DFT results

Within r2SCAN+rVV10, a surface Rh atom (bonded to 9 Rh, and to F of the adsorbate; 0.1 Å above the adsorbate-free surface's top heavy atom; one of 4 alike) beside intact adsorbed MoF6 on bare Rh(111) slab (coverage 1.01 × 10¹⁴ cm⁻²) is found to have a Rh-Rh bond length (min) of 2.66 angstrom, a longest Rh-Rh bond distance of 2.72 angstrom and a d(Rh–F_ads) of 2.21 angstrom.